Computed values

Formula; Space group; Case; Theory; Remark; Result
Ga2O3 with an amorphous structure; -; O atom (bonded to 3 Ga at 1.82 to 1.93 Å) (the lower in coupling of 2 such), pristine, quenched model 8; LAK on r2SCAN geometries; "such values missed their lab check; a learned potential made the glass; the sign means little, as η is near 1"; nuclear quadrupole coupling constant C_Q of ¹⁷O 3.91 MHz
RuCl2(CO)2 + N2O → RuOCl2(CO)2 + N2 (O transfer, gas phase); -; -; ωB97X-D3(BJ); "spin-contaminated; a ground state's spin is unsure"; "r(Ru–O) for the bond formed in the first product 1.72 Å; Mayer's bond order for the new ruthenium-oxygen bond in the first-listed product 1.76; q_Ru (Hirshfeld, product 1) 0.48 e"
restructured variant of non-crystalline Si3N4 carrying both NH and F; -; one impact of a neutral 25 eV He atom, normal-incidence trajectory, lateral offset 1.77 Å from H (0.7 Å above top) and 1.30 Å from N (at top), T = 0 K, depths from the top host atom (positive into the slab); r2SCAN molecular dynamics; "one trajectory, not a mean; a learned potential made the glass"; "ΔE_pot at 0.4 fs 0.01 eV; ΔE_pot at 2.2 fs 0.06 eV; ΔE_pot at 4.1 fs 0.46 eV; ΔE_pot at 6 fs 2.16 eV; ΔE_pot at 8.1 fs 5.40 eV; ΔE_pot at 10.3 fs 9.68 eV"
BH3* dissociation into BH2* + H* on the Ru(10-15) surface at an acac coverage of 1.8 nm⁻²; -; 1.69 nm² cell, acac: acetylacetonate; optB88-vdW//rev-vdW-DF2; "the same calculation in rev-vdW-DF2 missed its lab check on clean surfaces' barriers; the barrier may be too high, as the path starts above the reactants' lowest state; the clean surface's cell may differ in width"; transition-state energy relative to that on the clean surface, both referenced to the gas phase 0.30 eV
4H polytype of SiC (P6₃mc) with thallium substituted for 6.25% of its carbon atoms (3.0×10²¹ dopants per cm³); -; periodically repeated neutral dopants, h site coordinated by 4 Si, r2SCAN lattice constants of the pristine host, site symmetry 3m, no SOC; r²SCAN; "not checked against measurements; the structure may be peculiar to so small a cell; another form is close in energy, and other methods may prefer it"; "ΔE on doping of the lowest split VBM level -0.309 eV; SW of the lowest VBM sublevel 71 %; ΔE on doping of the 2nd-lowest split VBM level 3.768 eV; spectral weight of the second-lowest VBM-derived level 11 %"
Co hopping along the coincidence-site interface of Cu(111) with Si-terminated cubic 3C-SiC(111); -; periodic interface cell with 13:9 surface cells, 13.9° between the lattices, SiC strain -1.4% × -1.4%; RPBE; "the same calculation in r2SCAN missed its lab check; an idealized interface"; "activation energy Q for diffusion parallel to [-101], incl. any defect formation 1.83 eV; activation energy Q for diffusion parallel to [1-21], incl. any defect formation 1.83 eV; activation energy in the easiest direction minus the bulk value -0.01 eV; difference between grain-boundary and bulk activation energies plus segregation energy (lowest-barrier direction) -0.41 eV"
Ti2AlC; P63/mmc; vacancy-mediated migration of rhenium, Al-site substitutional–vacancy pair, vacancy also on the Al site; RPBE on r2SCAN geometries; "not checked against measurements; activation energies built on it missed their lab check"; "in-plane migration barrier, (001) plane 0.75 eV; highest saddle-point energy for solute jumps, relative to the most stable solute–vacancy pair 0.75 eV"
O vacancy with extra NH, near the a-HfO2/a-In2O3 interface; -; 0.0 Å deep in a-HfO2, measured from interface 1; HISS; "one site in one model; the glass itself may hold the carrier; the passivant doesn't stay bonded at the defect; the defect moves or rebonds away from this site; includes a wider rearrangement of the stack; its depth differs with its charge; the same calculation in HSE06 missed its lab check"; "defect level (+6/+5) above E_V of a-In2O3 0.69 eV; defect level (+5/+3) above E_V of a-In2O3 2.24 eV"
a-InGaZnO (In:Ga:Zn = 2:3:1); -; "O atom (bonded to 2 In and 1 Ga; 3.28 Å from the defect) at interstitial H (charge -1; as a hydroxyl; nearest metals Ga at 2.3 Å, Ga at 2.3 Å, Ga at 2.7 Å, In at 2.8 Å and In at 2.9 Å)"; r²SCAN; "such values missed their lab check; a learned potential made the glass; metals trap two of the electrons, and in HSE06 such forms are almost never as stable as charge +1"; "nuclear quadrupole coupling constant C_Q of ¹⁷O 5.35 MHz; asymmetry parameter η of the electric field gradient tensor 0.62"
loss of one H atom from adsorbed CH2CHCH2 to the Ir(100) surface, leaving CH2CHCH* and H*; -; -; optB88-vdW//rev-vdW-DF2; not checked against measurements; surface reaction energy ΔE, each adsorbate in its own cell -0.23 eV
Mg at the Σ9 (114)[1-10] symmetric tilt grain boundary in bcc W; -; one solute atom per 0.85 nm²; RPBE; only its sign in r2SCAN was checked against measurements; Rice-Wang embrittlement energy per solute atom, signed negative for embrittlers and positive for cohesion enhancers, solute at its lowest-energy site on either fracture surface -1.20 eV
dissociation of adsorbed cyclo[C(CH2CH3)(SiH2)CHCHCHCH] into adsorbed EtCp and SiH2 on the Co/Si-terminated (110) surface of CoSi2; -; -; harmonic transition-state theory on RPBE//rev-vdW-DF2; -; "log10 k_fwd (s⁻¹) at 200 °C 8.4; log10 k_fwd (s⁻¹) at 300 °C 9.5; log10 k_fwd (s⁻¹) at 400 °C 10.2; base-10 logarithm of the per-site reverse rate constant in s⁻¹ at 300 °C and unit coverages 7.0"
Cp adsorbed on Si-terminated PtSi(011) (axes b < a < c) precovered with 15.8 Si per nm²; -; lateral cell area: 1.58 nm²; optB88-vdW//rev-vdW-DF2; "the same calculation in rev-vdW-DF2 missed its lab check on clean surfaces; the search may have missed a lower arrangement of the layer"; "reaction energy of formation from gaseous CH4 and gaseous H2 4.60 eV; ΔΔE_ads vs. clean surface (positive = weaker binding) -0.22 eV"
reaction MoO2(acac)2* → MoO2(acac)* + acac* on Mo(321) precovered with 5.4 CH3 per nm²; -; 1.67 nm² cell, acac: acetylacetonate; RPBE//rev-vdW-DF2; "the layer rearranges into a higher form than its reference, and a lower one may exist; the barrier may be far too high, as the path may not begin at the reactant's lowest pose; the search may have missed a lower arrangement of the layer; DFT didn't follow the whole path"; reaction barrier measured from the adsorbed reactant 1.04 eV
gas-phase protolysis PtH(MeCp)(CH3)2 + H2 → PtH2(MeCp)(CH3) + CH4; -; -; PBE0-D3(BJ)//ωB97X-D3(BJ); the same calculation in ωB97M-V missed its lab check on transition metals' reaction enthalpies; ΔH of reaction at 298 K -79.8 kJ/mol
F-covered Rh(111) at a coverage of 24.1 F atoms/nm², starting from the clean surface; -; A = 0.75 nm² per surface cell; r2SCAN+rVV10; "a rebuilt layer, which a real surface needn't reach; from a provisional projection; r2SCAN+rVV10's magnetism here may be an artefact"; "baseline mean ICOHP per surviving Rh–Rh back bond, prior to modification, surface Rh that goes on to bond 1 added F -1.25 eV; post-modification mean ICOHP of surviving Rh-Rh back bonds at surface Rh bonded to 1 added F -1.29 eV"
SiH3SiHSiH3 on Ni-terminated δ-Ni2Si(100) (b < a < c setting) with 5.7 Cl nm⁻² preadsorbed; -; lateral cell area: 1.05 nm²; rev-vdW-DF2; -; "Bader charge on the adsorbate (net) 0.29 e; work function change upon adsorption, ΔΦ -0.66 eV; largest harmonic frequency of the adsorbed species 2186 cm⁻¹"
subsurface interstitial S under the Si-terminated C49-TiSi2(021) surface; -; axes a < c < b, 1.2 S atoms/nm², most stable site up to 2.37 Å deep; rev-vdW-DF2; "the real surface would probably be partly covered by its own adatoms; a host atom moved far off its site; metastable, as a structure with a displaced host atom lies over 1 eV lower"; "lowest of the three S normal-mode frequencies in a rigid host 170 cm⁻¹; intermediate frequency among the three frozen-host vibrational modes of the sulfur atom 288 cm⁻¹; ν_max(S) (highest of 3 modes, fixed host) 407 cm⁻¹"
Rh6 adsorbed on NH2-terminated α-cristobalite SiO2(101) with 4.9 groups per nm²; -; most stable configuration found, no reaction with the surface; HSE06+D3(BJ)//r2SCAN+rVV10; "the same calculation in r2SCAN+rVV10 missed its lab check; may include a change of the surface itself; includes a change of depth between the clusters; rests on an intact structure that is metastable against reacting with the surface; the surface is metastable, as it has a lower form"; energy to split into supported clusters of 4 and 2 atoms 1.57 eV
bare Si0.5Ge0.5(100), with buckled dimers (p(2×2)); -; "S atom (in F3S; bonded to 3 F, and to Ge of the surface) of reacted SF6 (split into F3S (on Ge), F (on Ge) and 2 × F (on Si)), coverage 0.82 per nm²"; r2SCAN+rVV10; "one random arrangement of the alloy; other products may be lower"; "smallest bonded S–F distance 1.60 Å; longest S–F bond length 1.75 Å; adsorbate–surface S–Ge bond length 2.34 Å; height z (z = 0 at the top heavy atom of the adsorbate-free surface) 1.5 Å"
In_4 adsorbed on pristine rutile TiO2(110); -; most stable configuration found, no reaction with the surface; rev-vdW-DF2; "the same calculation in r2SCAN+rVV10 missed its lab check; a larger cell may hold a lower, longer shape; depends on the slab's thickness"; "energy per atom to break the cluster up completely into isolated adatoms on the surface -0.42 eV; cohesive energy per atom of the adsorbed cluster, including its bonding to the surface, vs. free atoms (positive = bound) 2.26 eV"
interstitial oxygen close to the interface of o-HfO2(100) with amorphous SiO2; -; 0.5 Å into the amorphous SiO2 from interface 1, bonded to 1 Hf + 1 O at charge +1, bonded to 1 Hf + 1 Si at charge -2, Fermi level at the VBM of orthorhombic HfO2, against O2 molecules; r²SCAN; "one site in one model; not checked against measurements"; "ΔE_f, charge state +1 -0.13 eV; ΔE_f, charge state 0 1.13 eV; ΔE_f, charge state -1 2.59 eV; ΔE_f, charge state -2 3.40 eV"
thermal ALD of TiAl on Al-terminated γ-TiAl(110) from TiI4, then Al(CH3CH(CH2)CH3)3; -; doses: 10 Pa for 2 s then 100 Pa for 10 s, with 5 s purges; a mean-field microkinetic model on RPBE//rev-vdW-DF2 (worse than guessing on published processes); "this model missed its lab check; saturation is unsure, as dense layers rebuild the surface; no growth of TiAl; that may be false, as this functional puts deposition too far uphill"; "net number of Al atoms deposited per unit area per cycle at 100 °C 0.00 atoms/nm²; net number of Ti atoms deposited per unit area per cycle at 100 °C 0.00 atoms/nm²; net number of Al atoms deposited per unit area per cycle at 200 °C 0.00 atoms/nm²; net number of Ti atoms deposited per unit area per cycle at 200 °C 0.00 atoms/nm²; net number of Al atoms deposited per unit area per cycle at 300 °C -0.016 atoms/nm²; net number of Ti atoms deposited per unit area per cycle at 300 °C -0.021 atoms/nm²"
HfO2 (orthorhombic, Pca21, polar) with 3.12% of the anions replaced by S; -; relaxed lattice, Hf32O62S2 simulation cell; HSE06; not checked against measurements; calculated bandgap energy (counting any defect levels) 4.16 eV